Computed values

Task: estimate the r2SCAN+rVV10 result for CsReH2Cl8 [P-1].
Answer: electron band mass 8.60 m_0

Q: What does DFT (r2SCAN) give for triclinic Cr4Rh7Pt [P-1]?
A: The Cr 3d projected DOS at the Fermi level (states/eV per Cr atom) is 0.76, the Rh 4d projected DOS at the Fermi level (states/eV per Rh atom) is 0.81 and the Pt 5d projected DOS at the Fermi level (states/eV per Pt atom) is 0.59.

Q: What does r2SCAN+rVV10 give for hexagonal Ta6O13(TeO3)2 [P63/m]?
A: The number of 5d electrons per tantalum atom in filled states is 2.3, the centroid of the occupied Ta 5d PDOS (E_VBM = 0) is -3.96 eV, the number of 5s electrons per tellurium atom in filled states is 1.4, the centroid of the occupied Te 5s PDOS (E_VBM = 0) is -7.47 eV, the number of 5p electrons per tellurium atom in filled states is 1.8 and the centroid of the occupied Te 5p PDOS (E_VBM = 0) is -4.28 eV.

Q: What does r2SCAN+rVV10 give for monoclinic PtBi3Te [P21/m]?
A: The average Bader volume per Pt atom is 22.3 Å^3, the average Bader volume per Bi atom is 28.1 Å^3 and the average Bader volume per Te atom is 38.6 Å^3.